Computed values

Within LDA, VAu3 (space group Pm-3m) (remark: doubtful) is found to have a G$_H$ of 25.62 GPa, a Hill-averaged Young's modulus of 73.37 GPa, a Poisson's ratio (Voigt–Reuss–Hill average) of 0.432, a polycrystalline longitudinal sound velocity of 3.621 km s⁻¹, a shear sound speed (polycrystalline) of 1.254 km s⁻¹ and a Debye temperature derived from elastic moduli of 167.2 K.

Within GGA-PBEsol, sodium nickel oxide (Na$_2$NiO$_3$) (space group C2/m) (keeping the Na$_2$PdO$_3$ lattice) is found to have a G$_H$ of 50.14 GPa, a Hill-averaged Young's modulus of 121.1 GPa, a Poisson's ratio (Voigt–Reuss–Hill average) of 0.207, a polycrystalline longitudinal sound velocity of 5.962 km s⁻¹ and a shear sound speed (polycrystalline) of 3.623 km s⁻¹.

Within GGA-PBEsol, C$_3$H$_9$Br$_2$IO (space group C2/c) is found to have a G$_H$ of 2.85 GPa, a Hill-averaged Young's modulus of 7.44 GPa, a Poisson's ratio (Voigt–Reuss–Hill average) of 0.303, a polycrystalline longitudinal sound velocity of 2.000 km s⁻¹, a shear sound speed (polycrystalline) of 1.062 km s⁻¹ and a Debye temperature derived from elastic moduli of 145.7 K.

Within PET-OMat-S (machine-learned potential), Ag$_2$CdSnSe$_3$Te (space group Amm2) is found to have a G$_H$ of 11.41 GPa, a Hill-averaged Young's modulus of 31.20 GPa, a highest Γ-point phonon frequency of the simulation cell of 210.7 1/cm, a configurational energy (Cm ordering taken as zero) of 27.30 meV per atom, a Poisson's ratio (Voigt–Reuss–Hill average) of 0.367 and a polycrystalline longitudinal sound velocity of 3.141 km s⁻¹.

strontium nickel oxide (Sr$_2$NiO$_4$) (space group Fd$\bar{3}$m) was studied in SevenNet-l3i5 (machine-learned potential), where its G$_H$ equals 29.26 GPa, its Hill-averaged Young's modulus equals 79.36 GPa, its c$_{11}$ equals 143.7 GPa, its c$_{12}$ equals 65.99 GPa, its c$_{44}$ equals 24.17 GPa and its Poisson's ratio (Voigt–Reuss–Hill average) equals 0.356.

Within SevenNet-0 (machine-learned potential), NiZnCl6 (space group R-3) is found to have a G$_H$ of 9.04 GPa, a Hill-averaged Young's modulus of 24.13 GPa, a c$_{11}$ of 35.35 GPa, a c$_{12}$ of 14.47 GPa, a c$_{13}$ of 19.51 GPa and a c$_{33}$ of 44.22 GPa.

Within PET-OMat-S (machine-learned potential), calcium palladium silver antimonide (Ca$_2$Pd$_4$AgSb$_3$) (space group P$\bar{4}$m2) is found to have a G$_H$ of 13.21 GPa, a Hill-averaged Young's modulus of 37.54 GPa, a c$_{11}$ of 97.73 GPa, a c$_{12}$ of 56.45 GPa, a c$_{13}$ of 79.17 GPa and a c$_{33}$ of 114.5 GPa.

Within EAM (force field), the Au-Cu compound Au$_3$Cu$_7$ (space group C2/m) is found to have a G$_H$ of 23.60 GPa, a Hill-averaged Young's modulus of 66.07 GPa, a Poisson's ratio (Voigt–Reuss–Hill average) of 0.400, a polycrystalline longitudinal sound velocity of 3.331 km s⁻¹, a shear sound speed (polycrystalline) of 1.360 km s⁻¹ and a Debye temperature derived from elastic moduli of 192.6 K.

Within r²SCAN, yttrium thallium selenide (YTlSe$_2$) (space group R$\bar{3}$m) (keeping the ScTlSe$_2$ lattice) is found to have a G$_H$ of 32.75 GPa, a Hill-averaged Young's modulus of 84.19 GPa, a c$_{11}$ of 108.0 GPa, a c$_{12}$ of 36.31 GPa and a c$_{13}$ of 47.33 GPa.

Within SevenNet-0 (machine-learned potential), copper nickel molybdenum oxide (Cu$_2$NiMoO$_6$) (space group R3) is found to have a G$_H$ of 28.79 GPa, a Hill-averaged Young's modulus of 79.57 GPa, a c$_{11}$ of 181.7 GPa, a c$_{12}$ of 116.6 GPa, a c$_{13}$ of 74.19 GPa and a c$_{33}$ of 141.0 GPa.

Within r²SCAN, calcium yttrium oxide (CaY$_2$O$_4$) (space group Fd$\bar{3}$m) (keeping the CaLa$_2$O$_4$ lattice) is found to have a G$_H$ of 44.22 GPa, a Hill-averaged Young's modulus of 105.2 GPa, a c$_{11}$ of 104.5 GPa, a c$_{12}$ of 32.27 GPa and a c$_{44}$ of 50.65 GPa.

BaCaSbBr (space group R-3m) was studied in SevenNet-0 (machine-learned potential), where its G$_H$ equals 8.92 GPa, its Hill-averaged Young's modulus equals 24.32 GPa, its c$_{11}$ equals 37.78 GPa, its c$_{12}$ equals 25.45 GPa, its c$_{13}$ equals 25.47 GPa and its c$_{33}$ equals 37.43 GPa.

the Mn-Ru-Co compound Mn$_{14}$RuCo (space group P4/mmm) was studied in MACE-MPA-0 (machine-learned potential), where its G$_H$ equals 69.50 GPa, its Hill-averaged Young's modulus equals 177.2 GPa, its c$_{11}$ equals 259.4 GPa, its c$_{12}$ equals 24.79 GPa, its c$_{13}$ equals 111.1 GPa and its c$_{33}$ equals 169.8 GPa.

Within rVV10, C$_3$H$_5$AuClN (space group P2$_1$/m) is found to have a G$_H$ of 4.43 GPa, a Hill-averaged Young's modulus of 11.95 GPa and a Poisson's ratio (Voigt–Reuss–Hill average) of 0.348.

Within r²SCAN, elpasolite Cs$_2$KCrF$_6$ is found to have a G$_H$ of 20.52 GPa, a Hill-averaged Young's modulus of 52.75 GPa, a c$_{11}$ of 79.61 GPa, a c$_{12}$ of 21.56 GPa, a c$_{44}$ of 16.23 GPa and a maximum site-projected spin moment of 2.554 μB.

Within Stillinger-Weber (force field), CdHg5SSe5 (space group P3m1) is found to have a G$_H$ of 21.52 GPa, a Hill-averaged Young's modulus of 56.92 GPa, a c$_{11}$ of 83.69 GPa, a c$_{12}$ of 39.65 GPa, a c$_{13}$ of 36.54 GPa and a c$_{33}$ of 88.64 GPa.

Within PET-OMat-S+D3(BJ) (machine-learned potential), the Hf-Pd-Ga-Bi compound Hf$_2$Pd$_2$GaBi (space group P$\bar{4}$m2) is found to have a G$_H$ of 54.20 GPa, a Hill-averaged Young's modulus of 142.6 GPa, a c$_{11}$ of 205.3 GPa, a c$_{12}$ of 82.61 GPa, a c$_{13}$ of 97.55 GPa and a c$_{33}$ of 191.4 GPa.

B3Al5As3Bi5 (space group R3m) was studied in PET-MAD-S 1.6 (machine-learned potential), where its G$_H$ equals 33.66 GPa, its Hill-averaged Young's modulus equals 84.78 GPa, its c$_{11}$ equals 98.34 GPa, its c$_{12}$ equals 31.19 GPa, its c$_{13}$ equals 35.43 GPa and its c$_{33}$ equals 134.0 GPa.

Within GGA-PBEsol, FePd6Cu (space group P4/mmm) is found to have a G$_H$ of 69.32 GPa, a Hill-averaged Young's modulus of 186.2 GPa, a c$_{11}$ of 252.9 GPa, a c$_{12}$ of 166.6 GPa, a c$_{13}$ of 171.5 GPa and a c$_{33}$ of 251.0 GPa.

Within GGA-PBEsol, Cd3ZnS2Te2 (space group R3m) is found to have a G$_H$ of 17.18 GPa, a Hill-averaged Young's modulus of 46.38 GPa, a c$_{11}$ of 79.38 GPa, a c$_{12}$ of 38.71 GPa, a c$_{13}$ of 34.77 GPa and a c$_{33}$ of 88.52 GPa.

Within MACE-MPA-0 (machine-learned potential), zircon-type lanthanum vanadate is found to have a G$_H$ of 33.88 GPa, a Hill-averaged Young's modulus of 91.95 GPa, a c$_{11}$ of 175.9 GPa, a c$_{12}$ of 36.81 GPa, a c$_{13}$ of 78.24 GPa and a c$_{33}$ of 264.1 GPa.

silver scandium telluride (AgScTe$_2$) (space group I$\bar{4}$2d) was studied in PET-OMat-S (machine-learned potential), where its G$_H$ equals 3.03 GPa, its Hill-averaged Young's modulus equals 8.82 GPa, its c$_{11}$ equals 36.76 GPa, its c$_{12}$ equals 32.71 GPa, its c$_{13}$ equals 34.27 GPa and its c$_{33}$ equals 39.60 GPa.

rubidium lithium copper selenide (RbLiCuSe$_2$) (space group I$\bar{4}$m2) was studied in SevenNet-0 (machine-learned potential), where its G$_H$ equals 9.28 GPa, its Hill-averaged Young's modulus equals 24.21 GPa, its c$_{11}$ equals 39.46 GPa, its c$_{12}$ equals 10.61 GPa, its c$_{13}$ equals 16.41 GPa and its c$_{33}$ equals 23.66 GPa.

the Co-Pt-Cu compound CoPt$_2$Cu$_3$ (space group Pmmm) was studied in EAM (force field), where its G$_H$ equals 47.64 GPa, its Hill-averaged Young's modulus equals 130.3 GPa, its Poisson's ratio (Voigt–Reuss–Hill average) equals 0.368, its polycrystalline longitudinal sound velocity equals 3.976 km s⁻¹, its shear sound speed (polycrystalline) equals 1.819 km s⁻¹ and its Debye temperature derived from elastic moduli equals 264.4 K.

the Nb-Rh-Al compound NbRh$_4$Al (space group F$\bar{4}$3m) (keeping the NbCo$_4$Al lattice) was studied in PET-OMat-S (machine-learned potential), where its G$_H$ equals 184.4 GPa, its Hill-averaged Young's modulus equals 502.4 GPa, its c$_{11}$ equals 802.0 GPa, its c$_{12}$ equals 510.2 GPa, its c$_{44}$ equals 215.6 GPa and its Poisson's ratio (Voigt–Reuss–Hill average) equals 0.362.

HfZr4Hg (space group P4/mmm) was studied in PET-OMat-S (machine-learned potential), where its G$_H$ equals 28.89 GPa, its Hill-averaged Young's modulus equals 78.30 GPa, its c$_{11}$ equals 133.9 GPa, its c$_{12}$ equals 46.80 GPa, its c$_{13}$ equals 86.80 GPa and its c$_{33}$ equals 104.8 GPa.

Within SevenNet-l3i5 (machine-learned potential), ordered Zr$_{0.5}$Ti$_{0.5}$NiSi (space group P$\bar{4}$m2) (keeping the ZrTiPt$_2$Si$_2$ lattice) is found to have a G$_H$ of 35.25 GPa, a Hill-averaged Young's modulus of 90.20 GPa, a c$_{11}$ of 120.4 GPa, a c$_{12}$ of 45.64 GPa, a c$_{13}$ of 43.47 GPa and a c$_{33}$ of 108.7 GPa.

VNi7 (space group P-6m2) was studied in HSE (remark: doubtful: a missing or small moment may come from starting with too little spin, or none), where its G$_H$ equals 78.41 GPa, its Hill-averaged Young's modulus equals 210.8 GPa, its c$_{11}$ equals 352.5 GPa, its c$_{12}$ equals 174.9 GPa, its c$_{13}$ equals 143.0 GPa and its c$_{33}$ equals 407.3 GPa.

Within PET-OMAD-S (machine-learned potential), Al$_2$Se$_3$S$_2$ (space group Cm) (keeping the Ga$_2$Se$_3$S$_2$ lattice) is found to have a G$_H$ of 26.96 GPa, a Hill-averaged Young's modulus of 60.09 GPa, a Poisson's ratio (Voigt–Reuss–Hill average) of 0.114, a polycrystalline longitudinal sound velocity of 4.068 km s⁻¹, a shear sound speed (polycrystalline) of 2.684 km s⁻¹ and a Debye temperature derived from elastic moduli of 309.8 K.

Cd$_5$MgSe$_4$Te$_2$ (space group P3m1) was studied in PET-OMat-S+D3(BJ) (machine-learned potential), where its G$_H$ equals 13.22 GPa, its Hill-averaged Young's modulus equals 36.17 GPa, its c$_{11}$ equals 63.78 GPa, its c$_{12}$ equals 38.80 GPa, its c$_{13}$ equals 33.00 GPa and its c$_{33}$ equals 72.11 GPa.

Within GGA-PBEsol, In$_5$BAs$_4$Sb$_2$ (space group P3m1) is found to have a G$_H$ of 14.11 GPa, a Hill-averaged Young's modulus of 38.88 GPa, a c$_{11}$ of 64.83 GPa, a c$_{12}$ of 52.48 GPa, a c$_{13}$ of 33.63 GPa and a c$_{33}$ of 109.9 GPa.

LaPd2Zn2 (space group I4/mmm) was studied in MACE-MPA-0 (machine-learned potential), where its G$_H$ equals 18.53 GPa, its Hill-averaged Young's modulus equals 51.44 GPa, its c$_{11}$ equals 96.58 GPa, its c$_{12}$ equals 53.10 GPa, its c$_{13}$ equals 74.36 GPa and its c$_{33}$ equals 111.7 GPa.